First-principles data

We ran hybrid DFT (HSE06) on a (11-20)-oriented InAl2PSb2 surface (space group P3m1) (8.5 Å thick film) and found that its calculated lowest direct bandgap is 1.713 eV.
We ran rVV10 on a neutral selenium-on-platinum antisite defect (SePt) (site 2 of 2) in SnPt4Se10 (space group P-3m1) (relative to the pure elements, supercell of 45 atoms) and found that its defect formation enthalpy ΔHf is 1.5 eV.
We ran sX-LDA on Ca2SbAt (space group R-3m) (remark: doubtful: the step to a band edge, which was taken from another method's bands, may not hold here) and found that its calculated largest Eg near the Fermi energy is 1.245 eV and its calculated HOMO-LUMO gap is 1.245 eV.
When Ca12SnSi3O4 (space group Im-3m) is calculated with MACE-MPA-0 (machine-learned potential) (remark: doubtful: the cell and its end members may not have kept one structure), the energy relative to the composition-weighted average of Ca3SnO and Ca3SiO in their Pm-3m forms is 0.914 meV per atom.
When CuAl4 (space group R-3m) is calculated with EAM (force field) (remark: without LO-TO splitting), the highest-frequency Γ mode without LO–TO splitting is 323 1/cm.
When a (001)-oriented La3Pt3P2 surface (space group Cmcm) (7.7 Å thick film) is calculated with DFT (r2SCAN), the nearest-neighbor distance averaged over all atoms is 2.663 Å, the film thickness (nucleus to nucleus) is 5.709 Å and the closest atom–atom distance is 2.260 Å.
We ran DFT (PBEsol) on Hf2Ta6Si3Ge (space group C2) and found that its atomic volume is 16 Å³ per atom.
When a neutral missing nitrogen atom (VN) (site 2 of 4) in Ga5Al3N4P4 (space group Pm) (relative to the pure elements, supercell of 32 atoms) is calculated with MACE-MPA-0 (machine-learned potential), the defect formation enthalpy ΔHf is 2.2 eV.
When Au3AgSn3 (space group R-3) is calculated with DFT (r2SCAN), the lattice parameter a is 8.108 Å, the c is 17.41 Å, the ρ is 10.60 g/cm^3, the nearest-neighbor distance averaged over all atoms is 2.759 Å and the closest atom–atom distance is 2.738 Å.
We ran hybrid DFT (HSE06) on a cobalt atom occupying an iron lattice site (Co_{Fe}) in V3Fe (space group Pm-3n) (1 out of 8) and found that its density of states within about 0.4 eV of the Fermi energy is 0.521 states/eV per atom.
We ran HSE06+D3(BJ) on a chlorine atom occupying a sulfur lattice site (ClS) (next to 3 Hf) in HfSn2S2Se4 (space group P3m1) (1 out of 8) (remark: doubtful) and found that its calculated largest Eg near the Fermi energy is 0.972 eV.
When Ag2InBS4 (space group I-4) is calculated with r²SCAN+D4, the atomic volume is 20 Å³ per atom.
When a neutral Al vacancy in MgPt9Al2 (space group P4/mmm) (48-atom cell) is calculated with DFT (r2SCAN), the density of states within about 0.4 eV of the Fermi energy is 0.666 states/eV per atom.
When Ba2SnPbOs2O12 (space group C2) is calculated with DFT (PBEsol), the calculated electronic band gap is 0.0 eV.
We ran hybrid DFT (HSE06) on InVO4-I and found that its ΔHf is -2.1 eV per atom.
We ran DFT (LDA) on Sc2Pd2Ag (space group P4/mbm) and found that its density of states within about 0.4 eV of the Fermi energy is 0.713 states/eV per atom.
We ran DFT (r2SCAN) on a neutral Br vacancy (5-fold site) in KSnFBr2 (space group P21/m) (30-atom cell) and found that its net spin magnetic moment per cell is 1 Bohr magnetons and its highest spin moment of any atom is 0.085 Bohr magnetons.
We ran OFR2 on a tin atom occupying an arsenic lattice site (SnAs) in Ba2As (space group I4/mmm) (1 out of 10) (remark: doubtful: it includes the strain energy of another functional's geometry) and found that its substitution energy is 1.1 eV.
When Al4Ti3C6 (space group R-3m) is calculated with MS-PBEl, the density of states within about 0.4 eV of the Fermi energy is 0.154 states/eV per atom.
We ran r²SCAN+D3(BJ) on a calcium atom occupying a tantalum lattice site (CaTa) (site 2 of 2) in 6R-TaSe2 (space group R3m) (1 out of 8) and found that its density of states within about 0.4 eV of the Fermi energy is 0.436 states/eV per atom.
When Mg3CoAu2 (space group P4/mmm) is calculated with PBEsol+DMFT, the largest local d moment surviving at long times in the paramagnet is 0.491 Bohr magnetons, the largest instantaneous d-shell magnetic moment is 1.371 Bohr magnetons and the quasiparticle mass renormalisation is 1.581.
We ran DFT (r2SCAN) on In substituting for Au in K3NaAu2Bi2 (space group Pm) (1 in 8) (remark: doubtful: the result may have an error that comes from the set-up or the analysis) and found that its average distance from the dopant site to its 2 nearest neighbors is 2.881 Å.
We ran MGGAC on Hf2Se (space group P6_3/mmc) and found that its density of states within about 0.2 eV of the Fermi energy is 0.339 states/eV per atom.
We ran DFT (PBEsol) on HfTaSi2C4 (space group P3m1) and found that its bulk elastic modulus is 192 GPa.
We ran BLYP on Hf2NiC (space group Cmcm) (remark: doubtful: it includes the strain energy of another functional's geometry) and found that its ΔHf is -0.8 eV per atom.
We ran DFT (PBEsol) on a (001)-oriented La5Ir2 surface (space group C2/c) (7.3 Å thick film) and found that its calculated electronic band gap is 0.0 eV.
When a (010)-oriented CsAgS3 surface (space group C2/c) (12.9 Å thick film) is calculated with hybrid DFT (HSE06), the ionization energy is 5.4 eV.
When a gallium atom occupying a boron lattice site (GaB) in CuHg2BSe4 (space group I-4) (1 out of 5) is calculated with HISS+SOC, the calculated largest Eg near the Fermi energy is 1.081 eV and the calculated HOMO-LUMO gap is 1.081 eV.
When a bismuth atom occupying a tellurium lattice site (BiTe) in Mg2CdHgTe4 (space group I-4) (1 out of 16) is calculated with DFT (PBEsol), the substitution energy is 2.0 eV.
We ran r²SCAN+D3(BJ) on Hf substituting for Sc (10-fold site) in Sc2PdZn5 (space group P21/m) (1 in 8) and found that its density of states within about 0.4 eV of the Fermi energy is 0.417 states/eV per atom.
When a phosphorus atom occupying a nitrogen lattice site (PN) (site 3 of 3) in Ti5NbC3N3 (space group P3m1) (1 out of 12) is calculated with DFT (PBEsol), the substitution energy is 3.5 eV.
When In3Ga2AlN3As3 (space group Cm) is calculated with SCAN (remark: doubtful: it includes the strain energy of another functional's geometry), the energy relative to the composition-weighted average of Ga5AlN3As3 and In5AlN3As3 in their P31m forms is -89.94 meV per atom.